First-principles data

CH adsorbed on Rh(211) already carrying 16.9 O adatoms per square nanometre (1.07 nm² cell) was studied in rev-vdW-DF2 (remark: the surface itself rearranges; an adsorbed state may be short-lived; the layer has a lower arrangement that the search missed; may include a further rebuilding of the surface; the layer is metastable), where its d(C_ads–Rh_surf), shortest equals 1.95 Å and its d(C–H) in the adsorbate equals 1.10 Å. adsorbed CHNH on Al/Rh-terminated RhAl(110) was studied in rev-vdW-DF2, where its d(C_ads–Rh_surf), shortest equals 2.03 Å, its d(N_ads–Al_surf), shortest equals 1.95 Å, its d(N_ads–Rh_surf), shortest equals 2.27 Å, its d(C–H) in the adsorbate equals 1.10 Å, its d(C–N) in the adsorbate equals 1.36 Å and its d(N–H) in the adsorbate equals 1.03 Å.